the I⁺ + Sn + 2e⁻ channel in the electron ionization of gas-phase SnI was studied in ωB97M-V//ωB97X-D3(BJ) (remark: not checked against measurements; an atom's spin-orbit lowering may be too small), where its 0 K thermochemical threshold energy equals 12.99 eV.
CH₃C(CH)CH₂ on Al/Sc-terminated Al₃Sc(111) was studied in optB88-vdW//rev-vdW-DF2 (remark: the same calculation in rev-vdW-DF2 missed its lab check), where its ΔE_form (ref. CH₄(g) and H₂(g)) equals 3.04 eV.
V_O in amorphous In-Ga-Zn-O (In:Ga:Zn = 4:1:1 at. ratio) (mean over sites) was studied in HSE06 + transition-state theory with r²SCAN prefactors (remark: a learned potential made the glass; not checked against measurements), where its log10 rate constant (s⁻¹) at 100 °C for the lowest-barrier vacancy migration step, q = +2 equals 5.2, its log10 rate constant (s⁻¹) at 250 °C for the lowest-barrier vacancy migration step, q = +2 equals 7.5 and its log10 rate constant (s⁻¹) at 400 °C for the lowest-barrier vacancy migration step, q = +2 equals 8.7.
Within RPBE//rev-vdW-DF2, the reaction H2* + O* → OH* + H* on Mo/N-terminated β-Mo2N(001) is found to have an energy barrier measured from the isolated adsorbed reactants of 0.54 eV.
Within PBE0-D3(BJ)/SMD//B3LYP-D4, neutral aqueous hydrolysis of Si(OSiH₃)₂(OH)–OSiH₃ (a cluster mimicking SiO₂) at the Si–O bond (3 further explicit waters, in pure water, associative path) (remark: this method missed its lab check) is found to have a Gibbs energy change ΔG for forming the prereaction complex from the separated reactants at 25 °C of 14.0 kJ mol⁻¹, a ΔG_TS1 relative to the sum of the isolated reactants (Si–O bond making, T = 25 °C) of 60.9 kJ mol⁻¹, a relative Gibbs energy of intermediate 1 (adduct, 25 °C, separated reactants = 0) of 54.8 kJ mol⁻¹, a ΔG of the second intermediate vs. separated reactants (adduct, 25 °C) of 79.7 kJ mol⁻¹, a ΔG(INT3, adduct) vs. separated reactants at 25 °C of 71.9 kJ mol⁻¹ and a fourth transition-state free energy with respect to infinitely separated reactants (silicon–oxygen bond cleavage, 25 °C) of 78.0 kJ mol⁻¹.
A Ga atom (bonded to 4 O; to 5 O without the defect; 2.47 Å from the defect) at interstitial H (charge +1; as a hydroxyl; nearest metals Zn at 2.4 Å, Ga at 2.5 Å, In at 2.7 Å, Zn at 2.8 Å and Ga at 3.1 Å) in a-InGaZnO (In:Ga:Zn = 2:1:1) was studied in r2SCAN (remark: such values missed their lab check; a learned potential made the glass; the sign means little, as η is near 1), where its C_Q(⁷¹Ga) equals 18.0 MHz and its EFG asymmetry parameter η equals 0.95.
Within optB88-vdW//rev-vdW-DF2, decomposition of surface-bound SiH₂OH to SiH₂* and OH* on Ru/Si-terminated CsCl-type RuSi (110) (remark: the same calculation in rev-vdW-DF2 missed its lab check; the saddle is mainly another motion than the bond's breaking) is found to have a transition-state energy relative to the adsorbed reactant of 1.20 eV.
Within scalar-relativistic Hartree-Fock, an isolated Rb⁰–La⁰ atom pair (lowest electronic state found, relative to the separate atoms) (remark: not checked against measurements) is found to have an interaction energy at a separation of 2.4 Å of 3.738 eV, an interaction energy at a separation of 2.6 Å of 2.230 eV, an interaction energy at a separation of 2.8 Å of 1.369 eV, an interaction energy at a separation of 3 Å of 0.851 eV and an interaction energy at a separation of 3.25 Å of 0.461 eV.
The step along [010] on the Al-ended (100) surface of ruthenium aluminide (Pm3̄m) (unreconstructed, one layer high, from the vicinal (301) surface with terraces 8.9 Å wide, second lowest-energy edge termination in PBEsol at midway chemical potentials, whose least coordinated atom is Al with 8 neighbours, with 0.5 fewer Al atoms per period than the crystal and its terraces would have) was studied in PBEsol (remark: the same calculation in r2SCAN+rVV10 missed its lab check), where its E_step per period (μ halfway between the pure-element limits) equals 1160 meV, its step line energy at the midpoint of the chemical potential range bounded by the pure elements equals 389.7 meV/Å, its formation energy per step period at the chemical potential of elemental ruthenium equals 853 meV and its formation energy per step period at the chemical potential of elemental aluminum equals 1468 meV.
Within HSE06, amorphous gallium zinc oxide with Ga:Zn = 1:2 (remark: a learned potential made the glass) is found to have a VBM projected onto Ga, as a share of the total of 1 %, a VBM projected onto Zn, as a share of the total of 18 % and a VBM projected onto O, as a share of the total of 81 %.
Within r2SCAN, an O atom (bonded to 3 In; 3.16 Å from the defect) at an O vacancy (charge 0; the missing O was bonded to 3 In; nearest metals In at 1.9 Å, In at 2.5 Å, In at 2.5 Å, In at 3.1 Å and In at 3.3 Å) in a-InZnO (In:Zn = 5:1) (remark: not checked against measurements; a learned potential made the glass; it may ionize in a larger cell; with the core hole its sign may differ) is found to have an O 1s XPS binding energy shift (initial-state approximation) referenced to the mean of all O sites in the defect-free film of -0.34 eV and an initial-state chemical shift of the O 1s XPS binding energy from the same atom's defect-free value of 0.09 eV.
Within harmonic transition-state theory on RPBE//rev-vdW-DF2, the reaction of adsorbed Ti(C₂H₅)F₃ with adsorbed H to form adsorbed TiF₃ and adsorbed C₂H₆ on the Al-terminated (110) facet of Al₃Ti is found to have a log10 of the forward rate constant in site⁻¹ s⁻¹ at 200 °C and unit coverages of 8.0, a log10 of the forward rate constant in site⁻¹ s⁻¹ at 300 °C and unit coverages of 9.0, a log10 of the forward rate constant in site⁻¹ s⁻¹ at 400 °C and unit coverages of 9.7 and a 300 °C reverse rate constant per site at unit coverages, log10(k/s⁻¹) of 3.5.